## MoB$_{3}$ [R$\bar{3}$m, rhombohedral]
r²SCAN results
net magnetic moment μ: 0.00 μB per atom

## DyZnPO [R$\bar{3}$m, rhombohedral]
r²SCAN results
remark: 4f moments left out
net magnetic moment μ: 0.00 μB per atom